First-principles data

Formula & Symmetry & Functional & Density of states within about 0.2 eV of the Fermi level [states/eV per atom] \\
\hline
Ta$_{2}$S$_{5}$ & Cmmm, No. 65 & RPBE & 0.518 \\